First-principles data

[HSE06 hybrid DFT] Ge, N_Ge–Oᵢ pair, lowest-energy structure taken separately for each charge: relaxation volume in charge state +1 with the Fermi level at the valence band maximum = -13.2 Å^3, defect relaxation volume in charge state +1 at EF = E_CBM = -5.0 Å^3, lowest (most negative or least positive) strain derivative of the formation energy among defect orientations, (001) biaxial tension, charge state +1, Fermi level at the valence band maximum = 64 meV/%, maximum dE_f/dε over defect orientations for biaxial tensile strain in the (001) plane, q = +1, EF at the VBM = 84 meV/%, strain sensitivity of the defect formation energy under [110] uniaxial tensile stress, signed minimum over orientations (q = +1, Fermi level at VBM) = -1 meV/%, max. dE_f/dε over orientations (uniaxial stress ∥ [110], tensile ε > 0, q = +1, EF = E_VBM) = 76 meV/%
[HSE06 hybrid DFT] bixbyite In2O3 [Ia-3], vacancy of O next to a vacancy of O, in its lowest form at each charge (remark: the pair may not be bound; an unsure charge correction; not checked against measurements): relaxation volume in charge state +4 with the Fermi level at the valence band maximum = 10.6 Å^3, defect relaxation volume in charge state +4 at EF = E_CBM = 34.3 Å^3
[r2SCAN meta-GGA] baddeleyite (ZrO₂), Hᵢ–Oᵢ pair, lowest-energy structure taken separately for each charge (remark: the pair may not be bound; not checked against measurements): relaxation volume in charge state -3 with the Fermi level at the valence band maximum = 11.9 Å^3, defect relaxation volume in charge state -3 at EF = E_CBM = 11.5 Å^3, rate of change of the formation energy with equibiaxial tensile strain in (001), charge -3, Fermi level at the top of the valence band = -87 meV/%, ∂E_form/∂ε for [100] uniaxial loading with free lateral relaxation, tensile strain positive, charge -3, Fermi energy at the VBM = -135 meV/%
[HSE06 hybrid DFT] Si, Vac_Si–Oᵢ pair, lowest-energy structure taken separately for each charge: Ω_rel at q = 0 = -15.8 Å^3, minimum dE_f/dε over defect orientations for biaxial tensile strain in the (001) plane, charge state 0 = 9 meV/%, maximum dE_f/dε over defect orientations for biaxial tensile strain in the (001) plane, charge state 0 = 346 meV/%, strain derivative of the defect formation energy for uniaxial stress along [110] (tensile strain positive), charge state 0, minimum over defect orientations = 4 meV/%, rate of change of the formation energy with uniaxial-stress tensile strain along [110], q = 0, highest value over orientations = 171 meV/%
[r2SCAN meta-GGA] RhSi [Pnma, No. 62], Rhᵢ center (remark: may depend on the cell's size): relaxation volume V_rel calculated with a supercell of 192 lattice sites = 19.6 Å^3, nearest defect atom–Si distance = 2.20 Å, Bader net charge of the rhodium atom forming the defect = -1.63 e
[r2SCAN meta-GGA] Al₂Ti [Cmmm, No. 65], Vac_Al center, Al at 2d, with b > a: relaxation volume V_rel calculated with a supercell of 216 lattice sites = -3.7 Å^3, separation between the vacancy center and the closest aluminum atom = 2.72 Å
[GGA-PBEsol] rock-salt TiN [Fm-3m], vanadium (V, which isn't a vacancy) on Ti's site (remark: not checked against measurements): relaxation volume = -1.7 Å^3, site-projected magnetic moment at the solute, μ_solute = 0.0 Bohr magnetons, ΔM_tot (defective minus pristine cell) = 0.0 Bohr magnetons, dE_f/dε for biaxial strain in the (001) plane, tension positive = 51 meV/%, formation energy change per unit tensile strain under [100] uniaxial stress = 21 meV/%
[DD-r2SCAN] alpha-Al₂O₃ [R-3c, No. 167], Ta_Al center, lowest-energy structure taken separately for each charge (remark: not checked against measurements): relaxation volume in charge state +1 with the Fermi level at the valence band maximum = 9.6 Å^3, defect relaxation volume in charge state +1 at EF = E_CBM = 17.6 Å^3
[HSE06 hybrid DFT] polar orthorhombic HfO₂ [Pca2₁, No. 29], Beᵢ center, ground-state configuration along the migration path (remark: not checked against measurements): relaxation volume in charge state +2 with the Fermi level at the valence band maximum = 4.8 Å^3, defect relaxation volume in charge state +2 at EF = E_CBM = 7.6 Å^3
[GGA-PBEsol] rock-salt TiC [Fm-3m], vacancy of Ti (remark: not checked against measurements): relaxation volume = -1.0 Å^3, dE_f/dε for biaxial strain in the (001) plane, tension positive = 25 meV/%, formation energy change per unit tensile strain under [100] uniaxial stress = 10 meV/%
[r2SCAN meta-GGA] CaSi₂ [R-3m, No. 166], Siᵢ center (remark: another form may be the real one): relaxation volume V_rel calculated with a supercell of 192 lattice sites = 10.6 Å^3, nearest defect atom–Si distance = 2.44 Å, Bader net charge of the silicon atom forming the defect = -0.46 e
[r2SCAN meta-GGA] ordered Hf₀.₅Zr₀.₅O₂ [Pc, No. 7], Al_Hf–F_O pair, ordered alloy, ground-state structure in each charge state (remark: not checked against measurements): Ω_rel at q = 0 = -1.7 Å^3, dE_f/dε for biaxial strain in the (001) plane, tension positive, q = 0 = 35 meV/%, dE_f/dε (uniaxial stress ∥ [100], tensile ε > 0, q = 0) = -26 meV/%